According to HSE, O on C's site next to Sc on Si's site in 4H-SiC (P63mc) (4H polytype, charge 0, spin 1/2, on the hexagonal site of C and the quasi-cubic site of Si, about C1 symmetry, nucleus: Sc with 1 O at 2.05 Å and 3 C at 2.11 to 2.15 Å, part of the defect, 3.05 Å from the atom with the most spin) has a spin density integrated over the atom's Voronoi cell of 0.097 electrons, an integrated s spin density inside the atomic PAW sphere of 0.003 electrons, a p-projected spin magnetization within the atom's PAW sphere of 0.013 electrons and a d-orbital spin population in the atom's PAW sphere of 0.044 electrons.
According to r²SCAN, an extra Ge atom in amorphous SiBCN with 8% H (charge 0, mean over cells' lowest sites) (remark: this method missed its lab check; the glass is a bond-switching model; the guest binds to a flaw of the glass in some cells) has a shortest interatomic distance from Ge of 1.99 Å.
At the RPBE//r2SCAN+rVV10 level, the reaction O-H* + (O)2GaMe* → (O)3Ga* + CH4 (later ligand exchange; following O-H* + GaMe3 → O-GaMe2* + CH4 and then O-H* + O-GaMe2* → (O)2GaMe* + CH4; the grafted Ga is bonded to two O and one OH of the surface) on hydroxylated α-Al2O3(0001) surface with 15.3 nm⁻² of bridging OH (A_cell = 1.37 nm²) (remark: not checked against measurements) shows an energy of reaction including desorption of the gaseous product of 0.21 eV, an energy change to the adsorbed products, before desorption of 0.31 eV and a gaseous product desorption energy of -0.10 eV.
At the r²SCAN level, an In atom (bonded to 5 O; to 4 O without the defect; 3.82 Å from the defect) at interstitial H (charge -1; as H on metal; nearest metals Ga at 1.7 Å, Ga at 1.9 Å, Ga at 2.8 Å, Ga at 2.9 Å and In at 3.3 Å) in amorphous In-Ga-Zn oxide (In:Ga:Zn = 3:2:1) (remark: not checked against measurements; a learned potential made the glass; usually not the lowest form at this charge; without the cell's charged background, about 0.2 eV higher per unit of positive charge; with the core hole its sign may differ) shows an initial-state ΔBE(In 1s) vs. the In mean in the defect-free film of 0.11 eV and an initial-state indium 1s core-electron binding energy minus that of the same atom without the defect of -0.13 eV.
At the r²SCAN level, an In atom (bonded to 5 O; 2.71 Å from the defect) at interstitial H (charge +1; as a hydroxyl; nearest metals In at 2.6 Å, In at 2.7 Å, In at 2.8 Å, In at 2.9 Å and Ga at 3.1 Å) in a-InGaZnO (In:Ga:Zn = 4:2:3) (remark: not checked against measurements; a learned potential made the glass; without the cell's charged background, about 0.2 eV higher per unit of positive charge; with the core hole its sign may differ) shows an initial-state ΔBE(In 1s) vs. the In mean in the defect-free film of 0.33 eV and an initial-state indium 1s core-electron binding energy minus that of the same atom without the defect of 0.24 eV.
According to HSE06 + transition-state theory with a kT/h prefactor, a non-defective Hf-O bond near the HfO2-on-InP(001) interface (In-terminated) (3.0 Å into the amorphous HfO2 from interface 1, the upper cation-terminated (001) face of InP against HfO2, total charge 0, reaction: Hf-O + H2 → Hf-H + H-O) (remark: one path at one site in one model; the bonds that change differ from those named; may include a change elsewhere in the stack; not checked against measurements) has a base-10 logarithm of the zero-point-corrected forward rate in s⁻¹ at 125 °C of 6.6, a base-10 logarithm of the zero-point-corrected forward rate in s⁻¹ at 400 °C of 9.4, a log10 of the reverse-reaction rate per second with zero-point vibrational energy correction, 125 °C of 6.2 and a log10 of the reverse-reaction rate per second with zero-point vibrational energy correction, 400 °C of 9.2.
According to PBEsol on r2SCAN geometries, a magnesium-for-niobium substitution (MgNb) in NbAl3 (I4/mmm) (chemical potentials bounded by the elemental phases or spontaneous vacancy formation, competing compounds not considered) (remark: not checked against measurements) has a solution energy of Mg under Nb-rich conditions, relative to bulk Mg of 2.61 eV and a solution energy of Mg under Al-rich conditions, relative to bulk Mg of 0.91 eV.
At the RPBE//rev-vdW-DF2 level, the reaction Zr(CH3)2(Cp)* → Zr(CH3)2* + (Cp)* on Si-terminated ZrSi2(021) (axes c < a < b) (remark: this method puts whole depositions too far uphill) shows a ΔEr (each adsorbed species calculated separately) of 0.91 eV.
According to r2SCAN+rVV10, Si(111)-(2×2) with adatoms and rest atoms and 7.8 HF nm⁻² adsorbed on the initially clean surface (1.53 nm² slab cell) (remark: a rebuilt layer, which a real surface needn't reach) has a Bader charge before modification (mean), lifted surface Si bonded to 3 added F of -0.13 e, an initial (pre-modification) average length of the surviving Si–Si back bonds of a lifted surface Si that gains 3 F from the added atoms of 2.403 Å and a ⟨d_Si–Si⟩ of intact back bonds on the modified surface (lifted surface Si bearing 3 added F) of 2.335 Å.
According to TASK, Ge dangling bond with three Ge back-bonds in the presence of added OH, near the HfO2/Ge(001) interface (0.6 Å deep in Ge, interface 2, bottom Ge(001)/HfO2 interface) (remark: one site in one model; one charge is only metastable; a lower structure may be missing; the passivant also bonds to other atoms; the passivant doesn't stay bonded at the defect; the defect moves or rebonds away from this site; a nearby site is lower; a lower state of another sort isn't counted; its depth differs with its charge; the same calculation in HSE06 missed its lab check) has an ε(0/-2) − E_VBM, Ge of 0.94 eV.
At the r²SCAN level, the O-site Cl dopant in amorphous InGaZnO (In/Ga/Zn = 10/1/1) (In–O bond distances of 2.01, 2.12 and 2.14 Å at this oxygen site before the defect is introduced) (remark: a learned potential made the glass; not checked against measurements; one site in one model; one of its charges may have a lower form; includes a lasting rearrangement of the glass; in a larger cell the conduction band may take its electrons) shows an E_CBM - E(+/-) of -1.08 eV.
At the LDA level, polar orthorhombic (Pca21) Hf0.25Zr0.75O2 with Ti on 3.12% of the cation sites (stress-free, one quasi-random Zr24Hf7TiO64 cell, single domain, axis 1 the long one and 3 along the polarization as counted from fluorite) (remark: not checked against measurements) shows an elastic tensor component C44 of 88 GPa, an elastic tensor component C55 of 93 GPa and an elastic tensor component C66 of 133 GPa.
At the r²SCAN level, an O atom (bonded to 4 In and 1 Zn; 3.52 Å from the defect) at an O vacancy holding two H (charge 0; as two H on metals; the missing O was bonded to 2 In and 1 Zn; nearest metals Zn at 1.9 Å, In at 2.2 Å, In at 2.4 Å, Zn at 3.2 Å and In at 3.4 Å) in amorphous indium zinc oxide with an atomic In:Zn ratio of 5:1 (remark: not checked against measurements; a learned potential made the glass; the structure isn't a minimum in HSE06; with the core hole its sign may differ) shows an initial-state ΔBE(O 1s) vs. the O mean in the defect-free film of 0.30 eV and an initial-state oxygen 1s core-electron binding energy minus that of the same atom without the defect of 0.12 eV.
According to harmonic transition-state theory on optB88-vdW//rev-vdW-DF2, the dissociation of adsorbed SiH2Cl2 into adsorbed SiHCl2 and adsorbed H on the Si-terminated (011) surface of PtSi (b < a < c setting) precovered with 15.8 Si per nm² (slab cell with a surface area of 1.58 nm²) (remark: the same calculation in rev-vdW-DF2 missed its lab check on clean surfaces' barriers; the search may have missed a lower arrangement of the layer) has a log10(kf/s⁻¹) at 200 °C of 4.8, a log10(kf/s⁻¹) at 300 °C of 5.9, a log10(kf/s⁻¹) at 400 °C of 6.7 and a log10 of the reactive uptake coefficient per gas-surface collision at T = 300 °C of -5.6.
At the HISS level, an O dangling bond backed by a single Si near the interface of amorphous SiO2 deposited on monolayer MoS2 (0.7 Å into the a-SiO2 from interface 2) (remark: one site in one model; includes a wider rearrangement of the stack; the defect moves or rebonds away from this site; the same calculation in HSE06 missed its lab check) shows an energy separation from the monolayer MoS2 VBM up to the (+1/-1) transition level of 0.89 eV.
At the DD-r2SCAN level, a sulfur–gallium defect pair (SAs–GaAs) in zinc-blende GaAs (lowest-energy configuration for each charge state) shows a P_min (q = 0), lowest principal value of the elastic dipole tensor Pij (P > 0 for expansion) of -3.3 eV, a middle principal value of the elastic dipole tensor Pij at q = 0 (positive = expands the crystal) of 2.4 eV and a largest eigenvalue of the defect force-dipole tensor at charge 0 (positive when the defect expands the lattice) of 3.0 eV.
According to r2SCAN on r2SCAN+rVV10 geometries, a surface Ta atom (bonded to 10 Ta, and to O and C of the adsorbate; 0.1 Å above the adsorbate-free surface's top heavy atom; one of 5 alike) beside the adsorbed product of the step Mo(CO)6 → Mo(CO)5* + CO* on clean Ta(110) surface (adsorption density 0.81 nm⁻²) (remark: the product may have lower forms) has a Bader charge on Ta in the ground state of 0.31 e, a final-state Bader charge of Ta, including the core-hole charge of -0.41 e and a max–min spread in initial-state Ta 4f7/2 chemical shifts among like atoms of 0.41 eV.
At the GGA-PBEsol level, a single Ag adatom on Mo(110) under 1.5% of biaxial compression (remark: the same calculation in r2SCAN+rVV10 missed its lab check on metal adatoms) shows an adatom adsorption energy, E_ads = E(slab+atom) − E(slab) − E(atom) of -3.044 eV.
According to HSE06 ΔSCF, an O atom (bonded to 1 Zn at 2.06 Å and 3 Hf at 2.15 to 2.20 Å; 4.7 Å from the defect's centre; 2.6 Å into the amorphous HfO2 from the interface) at an O vacancy (charge +2; 5.8 Å into the amorphous HfO2 from the interface) in a stack of amorphous HfO2 on amorphous InGa3Zn2O8 (remark: atoms' shifts narrowly missed their lab check; one small model of the interface) has an O 1s BE shift (reference: mean peak position inside the amorphous HfO2, defect absent) of 1.03 eV.
According to LDA, the SnS-type GeSe monolayer (at +4% strain along the armchair axis with the other axis held, in a form that is relaxed from a start with the two planes slid opposite ways, and the metals close together between the chalcogens, on the polar form's lattice) (remark: not checked against measurements) has an E − E_polar of 65.27 meV per 4-atom cell.
According to optB86b-vdW on r2SCAN geometries, zirconium at a substitutional site (ZrHf) in Hf (P63/mmc) (remark: not checked against measurements) has a dissolution energy of Zr, referenced to bulk Zr of 0.00 eV.
At the HSE06 (partly with r2SCAN force constants) + T-matrix and Boltzmann transport level, an yttrium-for-indium substitution (YIn) in c-In2O3 (C2 site of the In sublattice, net charge +2, 1x10^20 defects per cm^3, ignoring scattering by free electrons and holes) (remark: the same calculation in r2SCAN missed its lab check on dopants that give free carriers; the defect's scattering is probably a little low) shows a mode-averaged phonon-defect scattering rate at ν = 0.5 THz of 0.060 ns⁻¹, a mode-averaged phonon-defect scattering rate at ν = 1 THz of 0.91 ns⁻¹, a mode-averaged phonon-defect scattering rate at ν = 1.5 THz of 4.5 ns⁻¹, a mode-averaged phonon-defect scattering rate at ν = 2 THz of 15 ns⁻¹, a mode-averaged phonon-defect scattering rate at ν = 3 THz of 71 ns⁻¹ and a mode-averaged phonon-defect scattering rate at ν = 4 THz of 73 ns⁻¹.
At the harmonic transition-state theory on rev-vdW-DF2 level, the reaction SiFN(CH3)2* → N(CH3)2* + SiF* on Co/Si-terminated CoSi2(110) (remark: this method missed its lab check on barriers) shows a log10 of the reverse rate coefficient in s⁻¹ per surface site at 300 °C, for unit coverages of the reacting species of 3.6.
At the DD-PBE0 on HSE06 geometries level, a vacancy–yttrium defect pair (VO–YHf) in ferroelectric orthorhombic HfO2 (charge +2, spin 1/2, on the O site with 3 Hf at a mean 2.10 Å, about C1 symmetry, nucleus: Hf with 7 O at 2.05 to 2.21 Å, 2.13 Å from the atom with the most spin) (remark: the electron may be partly the host's own) shows a spin density integrated over the atom's Voronoi cell of -0.019 electrons.